formula  space group  case  functional  result  expt.
Sn6As2Te3  R-3m, no. 166  -  r²SCAN+rVV10  density ρ 6.58 g/cm³; formation energy with respect to competing phases 28 meV/atom; E_coh 3.29 eV/atom; density of states at the Fermi energy 0.13 per eV per atom  -
Na4FeBi4As  I4/mmm  -  r2SCAN  density ρ 6.62 g/cm³; formation energy with respect to competing phases 47 meV/atom; E_coh 2.41 eV/atom; density of states at the Fermi energy 0.35 per eV per atom  -
Sr2Cu2O5  Pmmm  -  r2SCAN  density ρ 5.71 g/cm³; formation energy with respect to competing phases 77 meV/atom; E_coh 4.58 eV/atom; density of states at the Fermi energy 0.42 per eV per atom  -
AgInI4  I-4, no. 82  -  r2SCAN  density ρ 4.67 g/cm³; formation energy with respect to competing phases -23 meV/atom; E_coh 2.26 eV/atom  -
RuSe2  Pa-3  -  r2SCAN  density ρ 8.08 g/cm³; E_coh 4.31 eV/atom  density 8.25 g/cm³ (pyrite), cohesive energy 4.59 eV per atom (heats of formation)
Al2O2ClF  P21/m  -  r²SCAN+rVV10  density ρ 3.02 g/cm³; formation energy with respect to competing phases 29 meV/atom; E_coh 5.69 eV/atom  -
Ta2WB2  P4/mbm, no. 127  -  PBE  density ρ 15.31 g/cm³; E_coh 8.11 eV/atom; density of states at the Fermi energy 0.21 per eV per atom  -
Gd2ZnTiO6  P21/c  -  PBE  density ρ 7.28 g/cm³; formation energy with respect to competing phases 52 meV/atom; E_coh 6.19 eV/atom  -
AuSnF8  P-1, no. 2  nonmagnetic calculation  PBE  density ρ 4.24 g/cm³; E_coh 3.14 eV/atom  -
LiOsO2F2  P21212, no. 18  -  r2SCAN  density ρ 7.00 g/cm³; formation energy with respect to competing phases 18 meV/atom; E_coh 4.85 eV/atom  -
Ag5Pb2O6  P1, no. 1  -  r2SCAN  density ρ 8.99 g/cm³; E_coh 3.31 eV/atom  -
NpB2  P6/mmm, no. 191  -  r2SCAN  density ρ 12.37 g/cm³; formation energy with respect to competing phases -57 meV/atom; E_coh 6.13 eV/atom; density of states at the Fermi energy 0.59 per eV per atom  density 12.47 g/cm³ (hexagonal, theoretical density from lattice)
NaBa2Cd6  I41/amd  -  r2SCAN  density ρ 6.21 g/cm³; E_coh 1.55 eV/atom; density of states at the Fermi energy 0.59 per eV per atom  -
Na3(CO3)F  I212121, no. 24  -  r2SCAN  density ρ 2.52 g/cm³; E_coh 4.63 eV/atom  -
Be2NH  R-3m, no. 166  -  PBE  density ρ 1.94 g/cm³; formation energy with respect to competing phases 45 meV/atom; E_coh 4.39 eV/atom  -
HfNi2Be2  I4/mmm, no. 139  -  r2SCAN  density ρ 9.08 g/cm³; formation energy with respect to competing phases 77 meV/atom; E_coh 5.04 eV/atom; density of states at the Fermi energy 0.43 per eV per atom  -
CdCr2Te4  R-3m, no. 166  -  r²SCAN+rVV10  density ρ 6.69 g/cm³; formation energy with respect to competing phases 91 meV/atom; E_coh 3.07 eV/atom; density of states at the Fermi energy 0.17 per eV per atom  -
Ba2OsH6  Fm-3m, no. 225  -  r²SCAN+rVV10  density ρ 6.09 g/cm³; formation energy with respect to competing phases -204 meV/atom; E_coh 3.66 eV/atom  -
Fe2TeO6  P21  -  r²SCAN+rVV10  density ρ 5.84 g/cm³; E_coh 4.72 eV/atom  -
Cs2PtAs2  P21/c, no. 14  -  r2SCAN  density ρ 6.15 g/cm³; formation energy with respect to competing phases 141 meV/atom; E_coh 3.07 eV/atom  -
MnSe  Cm  -  r²SCAN+rVV10  density ρ 4.91 g/cm³; formation energy with respect to competing phases 72 meV/atom; E_coh 3.94 eV/atom  MnSe (α, Fm-3m): cohesive energy 697.5 kJ/mol (298 K, mass spectrometry); MnSe (α, NaCl type, Fm-3m): density 5.456 g/cm³ (X-ray lattice constant)
Na2PtP2  P21/c, no. 14  -  r²SCAN+rVV10  density ρ 5.74 g/cm³; formation energy with respect to competing phases -69 meV/atom; E_coh 3.79 eV/atom  -
KNa2Au3Se3  P21/m, no. 11  -  r²SCAN+rVV10  density ρ 6.63 g/cm³; formation energy with respect to competing phases 24 meV/atom; E_coh 3.24 eV/atom  -
Cs2CoF6  Fm-3m, no. 225  -  r²SCAN+U  density ρ 4.13 g/cm³; formation energy with respect to competing phases -69 meV/atom  -